DFT results

hydroxylated (-111) surface of monoclinic HfO2 with 2.3 terminal and 2.3 bridging OH groups per nm², C atom (in C2H7HfNO; bonded to 3 H and N; one of 2 alike) of the adsorbed product of the step (O)2Hf(NMe2)2* + H2O → (O)2Hf(NMe2)(OH)* + HNMe2 (earlier: Hf(NMe2)4 binds at O-H and loses NMe2 as HNMe2, then the grafted group loses NMe2 as HNMe2 to another O-H), surface concentration Γ = 0.76 nm⁻² | HSE06 ΔSCF on r2SCAN+rVV10 geometries (remark: its lab check passed, but had no case like this; the product may have lower forms) | core-level C 1s binding energy (from the vacuum level of the adsorbate-free surface, calibrated to one measured line): 290.55 eV
tetragonal Mo2 N1 (I41/amd), random distribution of H on the N sublattice, N-site fraction 36%, overall site fraction 12.0/100 | PBEsol (remark: the perfect host distorts too; even the perfect host changes shape in PBEsol, so it may not keep this structure) | shortest distance from H to the nearest H: 2.76 Å | shortest distance from H to the nearest N: 2.84 Å | shortest distance from H to the nearest Mo: 1.97 Å | shortest distance from N to the nearest N: 2.76 Å | shortest distance from N to the nearest Mo: 2.04 Å | shortest distance from Mo to the nearest Mo: 2.66 Å
a vacancy of Hf in free-standing monolayer 1T-HfSe2 | HSE06 (remark: the same atoms are lower as another defect; such values missed their lab check) | transition level above valence band (+2/0): -0.18 eV | transition level below conduction band (+2/0): 1.54 eV | transition level relative to the vacuum level (+2/0): -6.32 eV
the gas-phase dissociative ionization e⁻ + ZrMeCl3 → ZrMeCl2⁺ + Cl + 2 e⁻ | CCSD(T)//ωB97X-D3(BJ) (remark: not checked against measurements) | thermochemical threshold energy at 0 K: 12.46 eV
thermal ALD of Al3Ti on Al-terminated Al3Ti(110) from Ti(N(CH3)2)3Cp, then AlH(CH3)2, doses: 10 Pa for 2 s then 100 Pa for 10 s, with 5 s purges | a mean-field microkinetic model on rev-vdW-DF2 (worse than guessing on published processes) (remark: this model missed its lab check; the model has no sink for the precursor's carbon, so any that stays limits growth; the cycles deposit an excess of the co-reactant's metal, with solid C favoured; the co-reactant alone keeps depositing its own metal) | net Al growth per cycle (100 °C): 41 atoms/nm² | net Ti growth per cycle (100 °C): 0.00 atoms/nm² | net Al growth per cycle (400 °C): 6200 atoms/nm² | net Ti growth per cycle (400 °C): 0.00 atoms/nm²
Lu,Ta-codoped polar orthorhombic ZrO2 (Pca2₁) with 6.25% Lu and 6.25% Ta on the cation sites, zero external stress, one Zr28Lu2Ta2O64 SQS supercell, one domain, index 1 for the long axis and 3 for the polar axis, pointing along P relative to fluorite | r2SCAN+rVV10 (remark: not checked against measurements) | piezoelectric constant e33: -1.63 C/m² | piezoelectric constant e31: -1.74 C/m² | piezoelectric constant e32: -1.83 C/m² | piezoelectric constant e15: -0.25 C/m² | piezoelectric constant e24: 0.75 C/m²
5-layer stack of BN in Ab Ba Ac Cb Bc stacking, stacking listed bottom to top, anions in uppercase | HSE06 on r2SCAN+rVV10 geometries (remark: not checked against measurements) | mean electrostatic potential at layer 2's atoms minus layer 1's (from the bottom): 23.3 mV | mean electrostatic potential at layer 3's atoms minus layer 2's (from the bottom): 116.2 mV | mean electrostatic potential at layer 4's atoms minus layer 3's (from the bottom): 116.0 mV | mean electrostatic potential at layer 5's atoms minus layer 4's (from the bottom): -18.6 mV
gas-phase reaction Zr(CH3)2Cp2 → Zr(CH3)2Cp + Cp | a collision-limit estimate on ωB97M(2)//PBE0-D3(BJ) with Lindemann falloff (remark: not checked against measurements) | log10 of an upper bound on the rate constant in s⁻¹ (300 °C, in 100 Pa of N2): -18.5
YSi (Cmcm), randomly placed Y vacancies, 6.2 per 100 lattice sites, or 12% of the Y sites | r2SCAN on PBEsol geometries | rough share of the projected density of states at the Fermi level (on Y): 87 % | rough share of the projected density of states at the Fermi level (on Si): 13 %
the reaction SiHN(C(CH3)(NCH3))(CH3)* → SiN(C(CH3)(NCH3))(CH3)* + H* on Ir(111) | rev-vdW-DF2 (remark: this method missed its lab check) | activation barrier from the adsorbed reactant: 0.76 eV
cubic N1 Ti1 (Fm-3m), vacancy-mediated Fe diffusion, N sublattice, paired with V_N, rich limits at the elemental references or the onset of spontaneous vacancy formation, other compounds not considered | PBEsol on r2SCAN geometries (remark: the same calculation in r2SCAN missed its lab check; diffusion in real samples may be far faster) | activation energy of diffusion with equilibrium vacancies (Ti-rich): 2.33 eV | activation energy of diffusion with equilibrium vacancies (N-rich): 4.86 eV
amorphous In-Ga oxide (In:Ga = 3:1), O atom (bonded to 3 In and 1 Ga; 3.58 Å from the defect) at interstitial H (charge -1; as H on metal; nearest metals In at 1.8 Å, In at 1.9 Å, Ga at 3.1 Å, In at 3.2 Å and In at 3.4 Å) | r²SCAN (remark: not checked against measurements; a learned potential made the glass; usually not the lowest form at this charge; includes a lasting rearrangement of the glass; without the cell's charged background, about 0.2 eV higher per unit of positive charge; with the core hole its sign may differ) | initial-state O 1s binding-energy shift (relative to its element's mean in the defect-free film): 0.18 eV | initial-state O 1s binding-energy shift (relative to the same atom without the defect): -0.45 eV
H-terminated Si(100)-(2×1) with one H per dimer atom, reaction Si-H* + MoO2Cl2 → Si-MoO2Cl* + HCl (ligand exchange on a hydrogen-ended surface), surface supercell of 1.18 nm² | r2SCAN+rVV10 (remark: not checked against measurements) | activation barrier (from the adsorbed state): 1.32 eV | transition-state energy (relative to the separated reactants): 0.88 eV | reverse barrier (from the adsorbed products): 0.46 eV | overall barrier (largest rise from any state to a later one, desorption included): 1.32 eV
intact O2 molecule in the interstitial space of amorphous In–Ga–Zn oxide (In/Ga/Zn = 3/2/1), for E_F at the CB minimum and a reservoir of O2 gas, at the edge of a void where it settles at charge 0 as triplet O2, one O having zero metal coordination and its partner attached to In at 2.39 Å | HSE06 (remark: a learned potential made the glass; not checked against measurements, and a related check on crystals missed; without dispersion; one site in one model) | formation energy (charge 0): 1.64 eV | formation energy (charge -1): 0.72 eV | formation energy (charge -2): 0.07 eV
bare Ru(0001), (ethylcyclopentadienyl)(pyrrolyl)ruthenium adsorbed on a full inhibitor layer of butanethiol (bound by BuSH → C4H9S* + ½ H2; 5.7 per nm²), less one molecule per cell,, 1.57 nm² cell | transition-state theory on optB88-vdW//r2SCAN+rVV10 (remark: not checked against measurements; with estimated vibrations) | Arrhenius activation energy of molecular desorption (250 °C): 0.76 eV | log10 of the rate constant of molecular desorption in s⁻¹ (150 °C): 8.8 | log10 of the rate constant of molecular desorption in s⁻¹ (250 °C): 10.6 | log10 of the rate constant of molecular desorption in s⁻¹ (350 °C): 11.8
non-crystalline InGaZnO4 formed by cooling at 270 kelvin per picosecond, O atom (bonded to 1 In, 1 Ga and 1 Zn; 2.59 Å from the defect) at an O vacancy holding one H (charge +1; as H on metal; the missing O was bonded to 2 In and 2 Ga; nearest metals Ga at 1.9 Å, In at 2.2 Å, Ga at 2.6 Å, In at 2.8 Å and In at 3.5 Å) | LAK on r2SCAN geometries (remark: such values missed their lab check; a learned potential made the glass) | quadrupole coupling C_Q of ¹⁷O: 5.35 MHz
isolated neutral Ar–Sb atom pair, lowest state identified, atoms colliding head-on, vs. initial relative kinetic energy | scalar-relativistic CCSD(T) (remark: not checked against measurements) | distance of closest approach (at 1000 eV): 0.596 Å | distance of closest approach (at 3000 eV): 0.4016 Å
gas-phase reaction B(SH)3 → B(SH)2 + SH | CCSD(T)//PBE0-D3(BJ) (remark: not checked against measurements) | bond dissociation enthalpy at 298 K: 416.6 kJ/mol
Ba-doped tetragonal (P42/nmc) Hf0.5Zr0.5O2 with Ba on 6.25% of cation sites and compensating vacancies on 3.12% of O sites, +2% biaxial strain relative to the polar phase's (111) plane, lowest-energy orientation for this phase, one Hf15Zr15Ba2O62 SQS cell | LDA (remark: the same calculation in r2SCAN+rVV10 missed its lab check; the tetragonal cell is distorted, and is tetragonal only on average) | mean static permittivity (at fixed strain): 33.2 | static permittivity normal to the film (at fixed strain, with its fourfold axis at about 55° to the film's normal): 26.9 | lowest principal static permittivity (at fixed strain): 25.9 | middle principal static permittivity (at fixed strain): 28.6 | highest principal static permittivity (at fixed strain): 45.2
amorphous porous organosilicate (SiCOH) with a 2:3 molar ratio of methyl groups to silicon (Si27C18O45H54 structural model), one HF molecule, closest guest–host pair F···H at 2.40 Å, in one cell's bottleneck centred 2.25 Å from the nearest atom of the glass without the guest | transition-state theory on r2SCAN+rVV10 (remark: not checked against measurements; the glass is a bond-switching model; the top is approximate, as no saddle converged; uncertain by an order of magnitude or more; a real film may be far more permeable) | log10 of the permeability in mol/(m s Pa) (that cell's, dilute gas, 200 °C): -10.6 | log10 of the permeability in mol/(m s Pa) (that cell's, dilute gas, 400 °C): -11.3
NaTaO3 (perovskite), (001) thin film at a biaxial misfit strain of 0%, Pnma symmetry, a ≤ b in pseudocubic notation, single-domain state at 0 K, mechanically clamped | PBEsol (remark: the same calculation in r2SCAN+rVV10 missed its lab check; the soft mode is very sensitive to the pseudopotentials) | mean static permittivity: 164 | static permittivity normal to the film: 169 | static permittivity along a: 149 | static permittivity along b: 173 | static permittivity along c: 170
isolated neutral Ag–In atom pair, lowest state identified, atoms colliding head-on, vs. initial relative kinetic energy | scalar-relativistic CCSD(T) (remark: not checked against measurements) | distance of closest approach (at 1 eV): 2.031 Å | distance of closest approach (at 3 eV): 1.921 Å | distance of closest approach (at 10 eV): 1.726 Å | distance of closest approach (at 30 eV): 1.501 Å | distance of closest approach (at 100 eV): 1.229 Å | distance of closest approach (at 300 eV): 0.969 Å
clean C54-TiSi2(001) slab, Cl atom (bonded to Si) of intact adsorbed SiHCl3, surface concentration Γ = 0.64 nm⁻² | r2SCAN on r2SCAN+rVV10 geometries (remark: the thin slab distorts; the surface is metastable, as it has a lower form; at best metastable, as a reacted form is lower; a charge-transfer final state, so the main line may lie higher) | Bader charge of Cl (with the core hole, counting its charge): -0.12 e | adsorbate's gain of Bader electrons with the core hole (which overstates the charge transfer): 0.77
a-Al2O3 with a surface OH coverage of 7.2 per nm², reaction O-H* + AlMe2(OiPr) → O-AlMe2* + iPrOH (AlMe2(OiPr) = isopropoxodimethylaluminium) at a full inhibitor layer of aniline (bound by aniline + OH* → C6H6N* + H2O; 4.5 per nm²), 1.11 nm² periodic slab, gas held at 10 Pa | transition-state theory on ωB97M-V//r2SCAN+rVV10 (remark: not checked against measurements; a higher saddle may lie on the way; one patch of a glass that a learned potential made; the slab has a lower form; with estimated vibrations) | log10 of the rate constant of the reaction from the adsorbed state in s⁻¹ (250 °C): -13.2
OH on Rh(211), A = 1.07 nm² | r2SCAN+rVV10//rev-vdW-DF2 (remark: at best metastable in rev-vdW-DF2; the slab's lower magnetic state isn't used) | mean formation energy per adsorbate (9.4 per nm², against H2O(g) and H2(g)): -0.33 eV
a-Si3N4 with 4.3 NH2/nm² and 4.3 NH/nm², dimethylbis(methylcyclopentadienyl)hafnium adsorbed on a full inhibitor layer of acetic acid (bound by AcOH + NH2* → C2H3O2* + NH3; 4.3 per nm²), less one molecule per cell,, supercell area of 1.16 nm² | r2SCAN+rVV10 (remark: crowded by its periodic images; one patch of a glass that a learned potential made; the slab has a lower form) | shortest distance from the molecule's H to an inhibitor's O: 2.29 Å | height of the precursor's Hf above the undisturbed layer's top heavy atom: 1.8 Å | net Bader charge of the adsorbed molecule: 0.02 e
gas-phase reaction HfCpCl3 + cyclo[NHSiH2NHSiH2] → Hf(cyclo[NSiH2NHSiH2])CpCl2 + HCl, second reactant: a molecular model of a silazane ring of two Si; surface modeled: silicon nitride | ωB97X-D3(BJ) (remark: a structure keeps a stray imaginary mode) | H-N distance (reacting bond in the second reactant): 1.00 Å | H-N Mayer bond order (reacting bond in the second reactant): 0.96
reactant complex of the gas-phase oxidative addition Ir(acac)(CO) + NH3 → IrH(acac)(NH2)(CO), singlet; acac: acetylacetonate | ωB97X-D3(BJ) | N-H distance (bond that the reaction breaks): 1.02 Å | N-H Mayer bond order (bond that the reaction breaks): 0.96 | Ir-N distance (bond that the reaction forms): 2.08 Å | Ir-N Mayer bond order (bond that the reaction forms): 0.63 | Ir-H distance (bond that the reaction forms): 2.55 Å | Ir-H Mayer bond order (bond that the reaction forms): 0.00
the gas-phase dissociation MoO2MeCl → Mo(O)MeCl + O | CCSD(T)//ωB97X-D3(BJ) (remark: not checked against measurements; some of this molecule's thresholds have a large triples correction) | bond dissociation energy at 0 K: 6.53 eV
gas-phase reaction InH2(SH) → InH + H2S | PBE0-D3(BJ) (remark: not checked against measurements) | activation enthalpy at 298 K (one step): 183.5 kJ/mol | activation entropy at 298 K and 1 bar (one step): 10 J/(mol K)
aqueous conversion of [Ru(C4H3O6)(H2O)3] (octahedral, doublet, ligand bound by 1 alcohol O and 2 carboxyl O, protonated at alcohol O) to [Ru(C4H3O6)(H2O)4] (octahedral, doublet, ligand bound by 1 alcohol O and 1 carboxyl O, protonated at alcohol O), balanced by liquid water; ligand, in any protonation state: L-tartrate | ωB97M-V/SMD//B3LYP-D4 with no outer waters (remark: not checked against measurements) | standard Gibbs energy change at 25 °C: 32.1 kJ/mol
gaseous WBr4 | PBE0-D3(BJ)//ωB97X-D3(BJ) (remark: the singlet is spin-contaminated, so the true gap may be twice this; strong spin-orbit coupling is left out) | energy of the singlet relative to the triplet: 32.6 kJ/mol